First-principles data

1. orthorhombic Pb₃Se₄ (space group Pbam): WC theoretical band gap 0.00 eV
2. rhombohedral AlRhF₆ (space group R3̄): PET-OMat-S (machine-learned potential) volume 11.8 Å³/atom
3. rhombohedral SrSb₂Sc₂O₇ (space group R32): AM05 mean electron mass 1.52 m_e
4. trigonal Al₃Ga₃P₂Sb₄ (space group P3m1), +1.5% uniaxial deformation along [112̄0]: r²SCAN energy relative to the unstrained cell 1.521 meV/atom, uniaxial stress, positive in tension 1.334 GPa
5. InAl2N3 (space group P3m1): LDA volume 11.8 Å³/atom
6. Na2Pb2S3 (space group C2/m): LDA (remark: without LO-TO splitting) top optical phonon 274 cm-1
7. tetragonal Cu₃RhHf₂ (space group P4mm): PBEsol bulk modulus 164 GPa
8. Ag6As2O6SeS (space group R3): MACE-MPA-0 (machine-learned potential) lowest optical phonon at the zone centre (negative if imaginary) 19.36 cm⁻¹
9. hexagonal tungsten monohydride (space group P6₃/mmc), biaxial ε_∥ = -3%, (0001) plane: HISS+SOC lowest optical phonon at the zone centre (negative if imaginary) 156.8 cm⁻¹
10. LiCaCl3 (space group R3c): HSE06 bulk modulus 23 GPa
11. trigonal Zn₂MgSe₃ (space group P3m1): HLE16 hole mass (harmonic mean over directions) 0.519 m_e
12. tetragonal AlMo₂Ti₃ (space group P4/mmm): PBEsol phonon-limited resistivity at 300 K 28.7 μΩ cm